Within MACE-MPA-0 (machine-learned potential), Fe3P2O10 (No. 12) (uniaxial [100] strain of -1%) is found to have an energy relative to the unstrained cell of 0.493 meV/atom and a uniaxial stress, positive in tension of -1.330 GPa.

TiBiSc2O6 (No. 146) (using the TiBiFe2O6 cell parameters) was studied in PBE, where its mean distance to the nearest neighbour equals 2.014 Å and its mean distance from the Sc site to its 6 nearest neighbours equals 2.095 Å.

InAl5P2As4 (No. 25) was studied in PET-OMat-S (machine-learned potential), where its volume equals 23 Å³ per atom.

Within SevenNet-0 (machine-learned potential), SnSi3 (No. 115) (+1% (110) biaxial strain) is found to have an energy relative to the unstrained cell of 1.420 meV/atom and a mean in-plane stress, positive in tension of 0.966 GPa.

Within PBE, TaNbAl4 (No. 3) is found to have a density of states within about 0.4 eV of the Fermi level of 0.738 states/eV per atom.

SiSn (No. 8) (uniaxial [010] strain of -0.75%) was studied in SevenNet-0 (machine-learned potential), where its energy relative to the unstrained cell equals 0.175 meV/atom and its uniaxial stress, positive in tension equals -0.272 GPa.

Within r²SCAN, Ta2WMoP4 (No. 25) (uniaxial [100] strain of -1%) is found to have a density of states within about 0.2 eV of the Fermi level of 0.426 states/eV per atom, an energy relative to the unstrained cell of 1.193 meV/atom and a uniaxial stress, positive in tension of -2.537 GPa.

ZrTiWSi6 (No. 3) was studied in optB88-vdW, where its volume equals 15 Å³ per atom.

Within SevenNet-0 (machine-learned potential), PbHg2ZnTe4 (Pmm2) is found to have a bulk modulus of 32 GPa.

Within PBEsol, YScInN3 (No. 107) (-3% biaxial strain in (100), no Poisson relaxation) is found to have an energy relative to the unstrained cell of 33.67 meV/atom and a mean in-plane stress, positive in tension of -15.06 GPa.

PF4I (P4/nmm) was studied in PBE+D3(BJ), where its lattice constant a equals 6.568 Å, its lattice constant c equals 5.672 Å, its density equals 3.175 g/cm³ and its mean distance to the nearest neighbour equals 1.832 Å.

Within PBE, TiTa2C3 (No. 164) is found to have a formation energy of -0.8 eV per atom.